Calculated properties

| Formula | Symmetry | Case | Theory | Remark | Result |
|---|---|---|---|---|---|
| LuPd2Si2 | I4/mmm | - | RPBE + Boltzmann transport | the same calculation in r2SCAN missed its lab check | phonon-limited resistivity at 295 K (along a) 24.1 μΩ cm; phonon-limited resistivity at 295 K (along c) 10.2 μΩ cm; phonon-limited resistivity at 295 K (averaged over directions) 16.6 μΩ cm |
| Hf-substituted perovskite SrTiO$_{3}$ (6 Hf on Ti sites per 8 formula units) | - | one SQS realization, zero-stress geometry, s.g. P21 | PBEsol | not checked against measurements | lowest zone-center optical phonon (40-atom cell, no LO-TO splitting) 64 cm-1; highest zone-center optical phonon (40-atom cell, no LO-TO splitting) 822 cm-1 |